Si2H6* on Si-terminated TiSi2(021) (C49 phase, cell with a < c < b)
functional: rev-vdW-DF2
ΔZPE_ads: 0.02 eV
Bader charge on the adsorbate (net): -0.10 e
adsorption-induced work function shift Δφ for a surface area of 1.36 nm² per adsorbate: -0.20 eV
wavenumber of the stiffest harmonic adsorbate mode: 2158 cm-1